DFT results

Within DFT (r2SCAN), HfCoGe (Pnma) ((001) plane strained biaxially by +2.4%) is found to have a longest Co bond length in the first coordination shell of 2.455 Å and a strain along the (001) plane normal of -2.097 %.